{"formula": "NbMoS2Se2", "sg": "P-6m2", "xc": "GFN1-xTB (tight binding)", "electronic density of states near the Fermi level (within about 0.4 eV) [states/eV per atom]": 0.529}
{"formula": "NbSe2", "case": "As substituting for Se in a sheet, 5.56% As", "xc": "optB88-vdW", "remark": "doubtful: the cells may differ in a second way, such as a distortion that only some of them made, so their differences needn't come from the stated change", "electronic density of states near the Fermi level (within about 0.4 eV) [states/eV per atom]": 0.657}
{"formula": "MoNb2TiN4", "sg": "P3m1, #156", "case": "neutral Mo-on-Nb antisite (site 2 of 2), supercell of 32 atoms", "xc": "r²SCAN", "electronic density of states near the Fermi level (within about 0.4 eV) [states/eV per atom]": 0.379}
{"formula": "TaWSe4", "sg": "Pmmn", "xc": "PBE+D3(BJ)", "remark": "doubtful", "electronic density of states near the Fermi level (within about 0.4 eV) [states/eV per atom]": 0.452}
{"formula": "TaC", "sg": "P6_3/mmc, #194", "case": "neutral Ta vacancy, supercell of 32 atoms", "xc": "PBE", "electronic density of states near the Fermi level (within about 0.4 eV) [states/eV per atom]": 0.347}
{"formula": "LaB12", "sg": "Fm-3m", "case": "N substituting for B, 8.33% N", "xc": "rSCAN", "electronic density of states near the Fermi level (within about 0.4 eV) [states/eV per atom]": 0.099}
{"formula": "Pt3NiSi4", "sg": "I4mm, #107", "case": "neutral Si vacancy (next to 1 Ni and 5 Pt), supercell of 32 atoms", "xc": "r²SCAN", "electronic density of states near the Fermi level (within about 0.4 eV) [states/eV per atom]": 0.190}
{"formula": "Ni2Co3Si10", "sg": "C2/m, #12", "xc": "PBE", "electronic density of states near the Fermi level (within about 0.4 eV) [states/eV per atom]": 0.210}
{"formula": "WVO4", "sg": "P-6m2", "xc": "PBE", "remark": "doubtful: the run may have ended in a false, metastable or unconverged electronic or spin state", "electronic density of states near the Fermi level (within about 0.4 eV) [states/eV per atom]": 0.348, "highest spin moment of any atom [μ_B]": 0.000}
{"formula": "FeN", "sg": "I-4m2, #119", "case": "ε_biaxial = +2.4%, strain plane (001)", "xc": "LDA", "electronic density of states near the Fermi level (within about 0.4 eV) [states/eV per atom]": 0.677}
{"formula": "SnSi4C3Ge2", "sg": "Cm, #8", "case": "B incorporated on the C sublattice (site 1 of 3), with 16.7% boron", "xc": "WC", "electronic density of states near the Fermi level (within about 0.4 eV) [states/eV per atom]": 0.188}
{"formula": "half-Heusler SnCuMg", "xc": "PBE", "electronic density of states near the Fermi level (within about 0.4 eV) [states/eV per atom]": 0.334}